DFT results

PBEsol ΔSCF on r²SCAN+rVV10 geometries gives a surface O atom (bonded to 2 Hf, and to Nb of the adsorbate; 0.2 Å above the adsorbate-free surface's top heavy atom) beside reacted NbCl5 (split into Cl4Nb (on Hf and O) and Cl (on Hf)) on bare monoclinic HfO2(-111) (coverage 0.76 per nm²) (remark: its lab check passed, but had no case like this; other products may be lower) an O 1s core ionization energy (relative to the vacuum level of the surface with no adsorbate, calibrated using one experimental peak) of 536.23 eV and an O 1s binding energy shift relative to the substrate peak of 0.58 eV.
LDA gives polar orthorhombic (Pca21) HfO2 with Ti on 6.25% of the cation sites ((001) epitaxial film, biaxial strain of 0%, alloy modelled by one Hf30Ti2O64 SQS, spatially uniform switching by oxygen transit through the metal planes, via Pbcm) (remark: not checked against measurements) a barrier height for polarization switching of 151.7 meV per formula unit, an E_reversed − E_initial (dopants fixed in place) of 0.1 meV per formula unit and a switched charge density along c divided by two (Ps) of 67.5 μC/cm².
r²SCAN+rVV10 gives the band of the bend of NH bonded to C and Hf (mixed with the rock of CH3 bonded to N; the higher in wavenumber of 2 such; one mode per cell) at the reacting site after the step O-HfCl3* + MeNH2 → O-HfCl2(NHMe)* + HCl (earlier: HfCl4 binds at O-H and loses Cl as HCl) on SiO2(101) (α-cristobalite, 4.9 single silanols/nm²) (A_cell = 1.6 nm²) (remark: the product may have lower forms) a portion of the band attributable to the stated motion of 61 %.
HSE06 ΔSCF on r²SCAN geometries predicts that Al on Mg's site next to a vacancy of O in MgO (Fm-3m) (charge +1, atom: Al with 5 O at 1.94 to 1.98 Å, part of the defect) (remark: such values missed their lab check, which had only other elements) has an Al 2p core-level shift with respect to Al_Mg in the +1 charge state of -0.59 eV.
RPBE-D3(0) on r²SCAN+rVV10 geometries gives one Ne atom on free-standing graphene with a single C vacancy (remark: r2SCAN+rVV10 missed its lab check on the few such cases measured; a lower path may be missing; partly strain, at r2SCAN+rVV10's lattice constant) a transition-state energy ETS for crossing the membrane, relative to the free gas of 6.80 eV and a permeation barrier from the physisorbed state of 6.83 eV.
r²SCAN+rVV10 predicts that the reaction Si-H* + Zr(NMe2)4 → Si-NMe2* + ZrH(NMe2)3 (ligand's swap with surface hydrogen) on Si(100)-(2×1), with one H on each dimer atom (1.18 nm² cell) (remark: its k-points omit Γ, so the gap may be too wide) has a highest occupied level of the slab relative to the vacuum level before the reaction of -5.26 eV, a vacuum-referenced LUMO level of the slab prior to the reaction of -3.56 eV, a position of the slab's highest filled level on the vacuum scale following the reaction and release of any volatile product of -4.88 eV and a post-reaction slab LUMO (vs. vacuum, any volatile product removed) of -3.29 eV.
HSE06 on r²SCAN geometries gives an In atom (neighbours O at 2.06, 2.07, 2.13, 2.25, 2.28 and 2.31 Å; nearest metal Ga at 3.01 Å; 6.8 Å from the defect) at an O vacancy holding one H (charge 0; as H on metal; the missing O was bonded to 3 In; nearest metals In at 2.2 Å, In at 2.3 Å, In at 2.4 Å, Zn at 3.2 Å and In at 3.7 Å) in low-density amorphous structure of InGaZnO4 at 4.75 grams per cubic centimetre (remark: not checked against measurements; a learned potential made the glass; it may ionize in a larger cell; this method's Ga and In couplings were 30 to 70% too small in two measured radicals; the isotropic part lacks core polarization; this form is never the stable one in HSE06) a ¹¹⁵In Fermi contact hyperfine coupling of 90.0 MHz, a smallest-magnitude principal value of the ¹¹⁵In hyperfine tensor of 89.0 MHz, a middle eigenvalue of the In-115 hyperfine matrix (ordered by magnitude) of 89.0 MHz and an A_max(¹¹⁵In) (hyperfine principal value of largest magnitude) of 92.0 MHz.
HSE06 on r²SCAN+rVV10 geometries gives the antipolar Pbca phase of HfO2 with Y substituted on 12.5% of the cation sites and 3.12% of the O sites vacant for charge compensation (-2% biaxial strain relative to the polar phase's (001) plane, lowest-energy orientation for this phase, one Hf28Y4O62 SQS cell) (remark: not checked against measurements) an offset of the highest occupied level from that of the polar Pca2_1 film, aligned at the anions of -0.16 eV and a conduction-band-minimum shift from the polar Pca21 film's value, anion-aligned of -0.17 eV.
r²SCAN gives a Ga atom (bonded to 4 O; 2.43 Å from the defect) at interstitial H (charge +1; as a hydroxyl; nearest metals In at 2.4 Å, In at 2.4 Å, Ga at 2.4 Å, Zn at 2.6 Å and Zn at 3.2 Å) in In-Ga-Zn oxide (amorphous, 3:1:2 metal atomic ratio) (remark: not checked against measurements; a learned potential made the glass; without the cell's charged background, about 0.2 eV higher per unit of positive charge; with the core hole its sign may differ) a ΔEB(Ga 1s, initial state) with respect to the pristine-film Ga average of 0.10 eV and an initial-state gallium 1s core-electron binding energy minus that of the same atom without the defect of 0.11 eV.
LC-ωPBE-D3(BJ)/SMD//B3LYP-D4 predicts that Cd–S oxidation by Br2(aq) in CdS modeled as the Cd(OH)(H2O)2-SH cluster (stepwise oxidative pathway, 1 M etchant, 3 added explicit waters) (remark: this method missed its lab check; the metal has fewer neighbors than in many solids, so may react far more easily than its film; the metal may hold too few waters; ωB97M-V's barriers on metals are below measured ones) has a Gibbs energy of activation at 25 °C taken as the largest increase from the reactants or any preceding minimum of 42.4 kJ mol⁻¹ and a log10 of the Eyring rate constant per bond (s⁻¹) at 25 °C and 1 M etchant of 5.4.
r²SCAN+rVV10 gives the band of the symmetric N-H stretch of weakly hydrogen-bonded NH2 bonded to Al (2 modes per cell) at the reacting site before the step N-H* + N-Hf(NH2)3* → (N)2Hf(NH2)2* + NH3 (earlier: HfCl4 binds at N-H and loses Cl as HCl, then NH3 replaces the grafted group's Cl with NH2, releasing HCl (three times)) on AlN(10-10), with one NH2 on each top Al and one H on each top N (0.9 nm² cell) an intensity-weighted ⟨ν̃_harm⟩ of 3460 1/cm and a harmonic vibrational frequency upon H-to-D isotopic substitution of 2507 1/cm.
RPBE//rev-vdW-DF2 predicts that SiH3 adsorbed on Si-terminated PtSi(011) (axes b < a < c) precovered with 3.8 CH3 per nm² (1.58 nm² cell) (remark: the same calculation in rev-vdW-DF2 missed its lab check on clean surfaces) has a formation energy w.r.t. SiH4(g) + H2(g) of -0.45 eV and a change in adsorption energy relative to the clean surface (positive = weaker binding) of 0.14 eV.
RPBE//rev-vdW-DF2 predicts that the reaction Rh(CH2CHCH2)(CO)2* → Rh(CO)2* + CH2CHCH2* on Rh(211) precovered with 1.9 CH2CHCH2 per nm² (1.07 nm² cell) (remark: the layer rearranges into a higher form than its reference, and a lower one may exist; the clean surface was searched harder than the layer; the clean surface's value is doubtful) has a transition-state energy relative to that on the clean surface, both referenced to the gas phase of 1.61 eV.
r²SCAN+rVV10 gives polar orthorhombic (Pca21) ZrO2 (film constrained in plane to the (011) net of the polar phase, biaxially strained by -1%, in its own energetically favored orientation) a volume per cation of 33.52 Å^3 and a (σxx + σyy)/2 with z along the plane normal, tensile positive of -3.8 GPa.
r²SCAN+rVV10 with PBEsol's Born charges and ε∞ gives the perovskite phase of KNbO3 ((111) film biaxially strained by -2%, R3m structure, pseudo-cubic cell with a ≤ b ≤ c, single domain, clamped at constant strain, 0 K) (remark: this method missed its lab check; the cell is polar, so this may be a frozen ferroelectric's response; r2SCAN+rVV10 missed a lab check of how strain shifts anatase's soft mode) an out-of-plane ΔP at 1 MV/cm (softer polarity) of 3.69 μC/cm² and an out-of-plane energy storage density at 1 MV/cm (softer polarity) of 1.91 J/cm³.
LAK on r²SCAN geometries gives an In atom (bonded to 6 O; 3.08 Å from the defect) at an O vacancy holding one H (charge -1; as H on metal; the missing O was bonded to 3 In; nearest metals In at 1.9 Å, In at 2.0 Å, In at 2.7 Å, Zn at 3.0 Å and Zn at 3.1 Å) in amorphous In-Zn-O with In:Zn = 2:1 (remark: such values missed their lab check, which had only other elements; a learned potential made the glass; it may ionize in a larger cell; metals trap two of the electrons, and in HSE06 such forms are almost never as stable as charge +1) a ¹¹⁵In quadrupolar coupling constant C_Q of -223 MHz.